Calculated properties

1. rhombohedral Rb$_{2}$Cd(CO$_{3}$)$_{2}$ (space group R$\bar{3}$m, no. 166): HSE06 hybrid DFT calculated bandgap 4.67 eV
2. AgZn4In (space group F-43m): r2SCAN meta-GGA calculated bandgap 0.00 eV